Calculated properties

According to r2SCAN, TiS (titanium monosulfide) (space group P-6m2) has a mean voltage with Li down to 0.05 V of 0.62 V, a capacity for Li down to 0.05 V of 671 mAh/g and a change of volume with Li down to 0.05 V of 113 %.
At the r²SCAN+DMFT at 600 K with a fixed double counting, paramagnetic level, LaNiSb (space group P6_3/mmc) shows a paramagnet's gap by DMFT of 0.0 eV, a mass enhancement by DMFT of 1.12, an electronic heat capacity coefficient γ by DMFT, per formula unit of 2.7 mJ/(mol K²), a largest instantaneous local moment along one axis by DMFT of 0.94 μB and a paramagnet's largest lasting local moment along one axis by DMFT of 0.02 μB.
At the r2SCAN level, LiV2N3 (space group C2/m) (remark: the magnetic order is undecided) shows a magnetic moment of 0.1 μB/atom.
At the diffusion Monte Carlo on cohesion (with LDA's fixed nodes) level, BaSi6N8 (space group Imm2) shows a cohesive energy by diffusion Monte Carlo of 5.91 eV per atom.
According to r²SCAN+U, K2Zr2O5 (space group Pnna) has a magnetic moment of 0.0 μB/atom.
According to r2SCAN, Ba3Ru2O9 (space group R-3c) has a magnetic moment of 0.3 μB/atom.
At the r2SCAN level, a (100)-oriented surface of Mn5Fe3 (space group Cmmm) shows a surface energy of 2.1 J/m2.
According to r²SCAN+U, Ba2CeMnO5 (space group Pnma) has a largest altermagnetic splitting of 0.01 eV, a mean altermagnetic splitting of 0.003 eV and a lead of the best altermagnetic order over the best other of 1.0 meV per magnetic atom.
At the r²SCAN+U level, Gd2CuO4 (gadolinium cuprate) (space group I4/mmm) shows a bulk modulus of 157 GPa.
At the HSE06 level, KBi5S8 (space group Cm) shows a magnetic moment of 0.0 μB/atom.
At the r2SCAN level, Li2ThN2 (space group P-3m1) shows a magnetic moment of 0.0 μB/atom.
According to r²SCAN+rVV10, a (100)-oriented surface of K4Sr(CN2)3 (space group Im-3m) has an ionization potential of 2.1 eV.
At the r2SCAN level, SrTh3Bi4 (space group Cmmm) shows a formation energy of -0.9 eV/atom.
According to G0W0 with spin-orbit coupling, ScSeS (space group P-1) has a calculated band gap of 1.9 eV.
At the r2SCAN level, titanium aluminum carbide 312 MAX phase shows a magnetic moment of 0.0 μB/atom.
According to r²SCAN+rVV10, a (101)-oriented surface of SiClF3 (chlorotrifluorosilane) (space group P2_1) has a surface energy of 0.1 J/m2.
According to r2SCAN, wolframite-type scandium tantalate (space group P2/c) has a mean voltage with Li down to 0.05 V of 0.80 V, a capacity for Li down to 0.05 V of 462 mAh/g and a change of volume with Li down to 0.05 V of 53 %.
According to the RPA on formation and cohesion (on r²SCAN's orbitals), MnNi5 (space group Cmmm) (remark: from α-Mn) has a formation energy by the RPA of -0.125 eV per atom.
According to r2SCAN, a (001)-oriented surface of MgPd3P2 (space group C2/m) has a work function of 4.8 eV.
At the AFQMC on cohesion (against r²SCAN) level, ordered Ba0.75Sr0.25O (space group Pm-3m) shows a correction by AFQMC to the cohesive energy of -0.07 eV per atom.
At the r2SCAN level, CaZrSi2O7 (space group C2) shows a magnetic moment of 0.0 μB/atom.
According to r²SCAN+rVV10, Pr5Ru2O12 (space group C2/m) (remark: 4f moments left out) has a largest atomic moment of 1.34 μB, a magnetisation of 0.00 T and a lead of parallel spins over the best other order of -23 meV per magnetic atom.
At the r²SCAN+U level, Ni7(TeO3)6Cl2 (space group R-3) shows a formation energy of -1.2 eV/atom.
At the the RPA on formation and cohesion (on r²SCAN's orbitals) level, SrPdSn3 (space group I4mm) (remark: from white Sn) shows a formation energy by the RPA of -0.632 eV per atom.